Calculated properties

## monoclinic Ga3AlIn2Sb6 (Cm)
r²SCAN+rVV10 results
remark: doubtful: it includes the strain energy of another functional's geometry
mixing enthalpy with respect to Cm GaAlSb2 and Cm GaInSb2: 4.177 meV/atom